mBEEF run on ZrTaSi, (001) film, roughly 7 angstroms thick, using the ordered phase's crystallographic axes, outermost zirconium atoms replaced by niobium finished: electron work function = 3.89 eV
HSE06 hybrid DFT run on Mg4NiCu2(0001) (R-3m), 7.0 Å slab finished: electron work function = 3.30 eV
HSE06 hybrid DFT run on Ta4PtNi (P4/mcc), (101) surface, 7.8 Å film finished: electron work function = 4.38 eV
DFT (PBEsol) run on HfAs (Cmcm), (001) surface, 10.9 Å film finished: electron work function = 3.21 eV